DFT results

Compound	Space group	Functional	Result
trigonal PbSnNb₂S₄	P3̄m1	r2SCAN+rVV10	crystallographic density D_x 6.22 g/cc; energy relative to competing phases 45 meV atom⁻¹; crystal binding energy relative to isolated atoms 5.05 eV/atom; electronic density of states at the Fermi level N(E_F) 0.50 per eV per atom
monoclinic Co₇Si₁₈	C2/m	r²SCAN	G 85 GPa; tensile modulus 220 GPa
trigonal H₂Si₂C₂O	P3̄m1	HSE	theoretical band gap 4.76 eV
monoclinic BiAlO₃	P2₁/c	r2SCAN+rVV10	total magnetic moment per atom 0.00 μ_B/atom